According to r²SCAN+rVV10//rev-vdW-DF2, the reaction CH3CHC(O)CHCCHC* + O* → CH2CHC(O)CHCCHC* + OH* on Ru(0001) (remark: not checked against measurements) has a reaction energy (each species adsorbed separately) of 0.17 eV.